{"formula": "3C-SiC", "case": "Ti at an interstitial site, charge +4, no free-carrier scattering", "xc": "r2SCAN + T-matrix and Boltzmann transport", "remark": "this method missed its lab check on dopants that give free carriers; the defect's scattering is probably a little low; may not be converged in the phonon mesh", "threshold defect concentration (lowering the lattice thermal conductivity at 300 K by 10%) [cm⁻³]": 3.9e+18, "threshold defect concentration (lowering the lattice thermal conductivity at 300 K by 50%) [cm⁻³]": 7.1e+19}
{"formula": "AlN", "case": "substitutional Y on the Al site, neutral, averaged over directions", "xc": "HSE06 (partly with r2SCAN force constants) + T-matrix and Boltzmann transport", "remark": "the same calculation in r2SCAN missed its lab check", "threshold defect concentration (lowering the lattice thermal conductivity at 300 K by 10%) [cm⁻³]": 2.4e+18, "threshold defect concentration (lowering the lattice thermal conductivity at 300 K by 50%) [cm⁻³]": 5.2e+19}
{"formula": "InP", "case": "substitutional Sb on the In site, charge +2, no free-carrier scattering", "xc": "PBEsol (partly with r2SCAN force constants) + T-matrix and Boltzmann transport", "remark": "the same calculation in r2SCAN missed its lab check on dopants that give free carriers; the defect's scattering is probably a little low", "threshold defect concentration (lowering the lattice thermal conductivity at 300 K by 10%) [cm⁻³]": 1.4e+19, "threshold defect concentration (lowering the lattice thermal conductivity at 300 K by 50%) [cm⁻³]": 2.6e+20}
{"formula": "GaInZnO4", "sg": "R3m, No. 160", "case": "substitutional As on the Zn site, ordered model, charge +3, no free-carrier scattering, averaged over directions", "xc": "r2SCAN + T-matrix and Boltzmann transport", "remark": "this method missed its lab check on dopants that give free carriers; the defect's scattering is probably a little low; the real, disordered material conducts heat much less well", "threshold defect concentration (lowering the lattice thermal conductivity at 300 K by 10%) [cm⁻³]": 1.5e+19, "threshold defect concentration (lowering the lattice thermal conductivity at 300 K by 50%) [cm⁻³]": 3.3e+20}
{"formula": "GaAs", "case": "substitutional Ta on the Ga site, neutral, 2 unpaired electrons", "xc": "PBEsol (partly with r2SCAN force constants) + T-matrix and Boltzmann transport", "remark": "the same calculation in r2SCAN missed its lab check; leaves out scattering by the defect's spin or reorientation; from a small supercell, whose images affect the defect strongly", "threshold defect concentration (lowering the lattice thermal conductivity at 300 K by 10%) [cm⁻³]": 8.2e+18, "threshold defect concentration (lowering the lattice thermal conductivity at 300 K by 50%) [cm⁻³]": 1.7e+20}
{"formula": "α-Al2O3", "sg": "R-3c", "case": "Pb on Al's site, charge +1, no free-carrier scattering, averaged over directions", "xc": "r2SCAN + T-matrix and Boltzmann transport", "remark": "this method missed its lab check on dopants that give free carriers; the defect's scattering is probably a little low; may not be converged in the phonon mesh", "threshold defect concentration (lowering the lattice thermal conductivity at 300 K by 10%) [cm⁻³]": 1.2e+19, "threshold defect concentration (lowering the lattice thermal conductivity at 300 K by 50%) [cm⁻³]": 2.3e+20}